With DFT-PBEsol, we obtain for CdRhMg in I4mm a 300 K nanowire resistivity for a square cross section 8 nm on a side of 21.4 μΩ-cm.